| formula | system | functional | remark | net spin on all the Fe atoms [electrons] | net spin on all the Ga atoms [electrons] | net spin on all the N atoms [electrons] |
|---|---|---|---|---|---|---|
| hexagonal GaN | Fe_Ga defect, q = -1, S = 2, approx. Cs point group | PBEsol on HSE06 geometries | not a gapped ground state in this method | 3.42 | 0.12 | 0.46 |